Simulation summary

Within rev-vdW-DF2//r2SCAN+rVV10, tricarbonyl(trimethylenemethane)ruthenium adsorbed on a full inhibitor layer of (dimethylamino)trimethylsilane (bound by SiMe3(NMe2) → SiC5H14N* + ½ H2; 2.0 per nm²), less one molecule per cell, on bare Rh(111) (0.99 nm² cell) (remark: not checked against measurements; crowded by its periodic images; its electronic state is in doubt; r2SCAN+rVV10's magnetism here may be an artefact; the inhibitors move aside, over an unknown barrier) is found to have a molecular adsorption energy (negative if bound) of -2.84 eV. Within transition-state theory on optB88-vdW//r2SCAN+rVV10, MoCl5 adsorbed on a full inhibitor layer of p-toluidine (bound by toluidine → C7H8N* + ½ H2; 5.6 per nm²) on bare TiN(100) surface (1.78 nm² cell) (remark: not checked against measurements; the adsorbed precursor is ionized, so this holds only at about one per cell; with estimated vibrations) is found to have a Arrhenius activation energy of molecular desorption (400 °C) of 1.13 eV, a log10 of the rate constant of molecular desorption in s⁻¹ (250 °C) of 6.0, a log10 of the rate constant of molecular desorption in s⁻¹ (400 °C) of 8.4 and a log10 of the rate constant of molecular desorption in s⁻¹ (550 °C) of 9.9. Within transition-state theory on rev-vdW-DF2//r2SCAN+rVV10, MoO2Cl2 adsorbed on a full inhibitor layer of (dimethylamino)trimethylsilane (bound by SiMe3(NMe2) → SiC3H9* + C2H6N*; 1.1 per nm²), less one molecule per cell, on Mo(110)-(2×1)-O (0.5 ML, threefold hollow sites) (1.82 nm² cell, gas at 10 Pa) (remark: not checked against measurements; with estimated vibrations) is found to have a log10 of the equilibrium fractional coverage by the intact molecule, ignoring reactions (400 °C) of 0.0. The reaction C7H5O2* → C7H5O* + O* at a full inhibitor layer of benzoic acid (bound by PhCOOH → C7H5O2* + ½ H2; 5.4 per nm²) on clean Cu(111) surface (1.48 nm² cell) was studied in optB88-vdW//r2SCAN+rVV10 (remark: r2SCAN+rVV10 missed its lab check on layers' densities and losses; other bonds change too; the products may lie far above their lowest places), where its reaction energy (to the adsorbed products) equals 2.11 eV.